Calculated properties

crystal  space group  case  method  result
Ti5ZnGa2  C2/m  -  SOGGA  density of states within about 0.4 eV of the Fermi level 0.991 states/eV per atom
BaIrGa$_2$  R-3m  (11-20) slab, 6.4 Å film  r2SCAN  mean distance to the nearest neighbour 2.709 Å; distance between the film's outermost nuclei 4.973 Å; shortest distance between two atoms 2.435 Å